Computed values

Q: What does TASK give for a V_O–H pair near the monoclinic HfO2(001)/amorphous SiO2 heterointerface (5.9 Å into the monoclinic HfO2 from interface 1) (remark: one site in one model; a metastable level in HSE06; the passivant doesn't stay bonded at the defect; its depth differs with its charge; the same calculation in HSE06 missed its lab check)?
A: The E(+3/+2) − Ev, m-HfO2 is 3.20 eV and the E(+2/+1) − Ev, m-HfO2 is 0.21 eV.